Simulation summary

Crystal	Space group	System	Functional	Remark	Result
NiRuZrSi$_2$	I-4m2	-	MACE-MPA-0 (machine-learned potential)	-	elastic stiffness c44 88.42 GPa; ν$_H$ 0.314; isotropic aggregate V$_P$ 6.660 km s⁻¹; polycrystalline shear wave velocity 3.468 km s⁻¹; Θ$_D$ (elastic) 471.3 K
Sn$_3$Co$_{14}$Nd$_2$	R3m	-	GGA-PBE	-	V/N 15 Å³ per atom
Bi$_2$TiCd	R3m	in the unit cell of CdTiSb$_2$	HSE06 hybrid DFT	-	calculated E$_{gap}$ 0.3 eV
bismuth scandate	R3c	biaxially strained by -1.5% in the (0001) plane	HSE06 hybrid DFT	-	calculated E$_{gap}$ 4.2 eV
TiSiC$_2$	P3m1	biaxially strained by +2% in the (0001) plane	PET-OMat-S (machine-learned potential)	without LO-TO splitting	highest optical phonon frequency at Γ 717 cm^-1
Ca2Mg4AsBi3	P3m1	-	GGA-PBEsol	-	hole effective mass m$_h$* harmonically averaged over directions 0.132 m_e
YLa$_3$O$_6$	P3m1	biaxially strained by -0.5% in the (0001) plane	HSEsol	-	calculated E$_{gap}$ 5.4 eV
YPd3N2I2	Cc	-	vdW-DF-C09	-	mean density of states in a window of roughly ±0.4 eV centred on E$_F$ 0.411 states/eV per atom
Ti$_2$SiPb	P-6m2	-	DFT-LDA	-	V/N 19 Å³ per atom
Ge$_4$SnC$_3$	P3m1	biaxially strained by +0.5% in the (0001) plane	PET-OMat-S (machine-learned potential)	-	total energy per atom referenced to zero strain 0.496 meV/atom; average in-plane stress (σ$_{xx}$ + σ$_{yy}$)/2 (tensile > 0) 0.980 GPa
WTaC$_2$	Pmm2	-	GGA-PBEsol	-	mean density of states in a window of roughly ±0.2 eV centred on E$_F$ 0.617 states/eV per atom; avg. Fermi velocity v$_F$ 3.669 10⁵ m/s
Sn$_4$Si$_3$C	P3m1	-	r2SCAN meta-GGA	-	ΔE$_f$ 0.7 eV/atom
Ga$_5$InSb$_6$	R3	-	SevenNet-0 (machine-learned potential)	-	ΔE$_f$ -0.1 eV/atom
Si2CGe	I-42d	+1% biaxial strain in the (001) plane	PET-MAD-S 1.6+D3(BJ) (machine-learned potential)	without LO-TO splitting	highest optical phonon frequency at Γ 674 cm^-1
Cd$_3$S$_2$Se	P3m1	biaxially strained by -0.75% in the (0001) plane	GGA-PBE	-	V/N 27 Å³ per atom
TiHfBa$_2$O$_6$	Fm-3m	-	GGA-PBEsol	-	V/N 13 Å³ per atom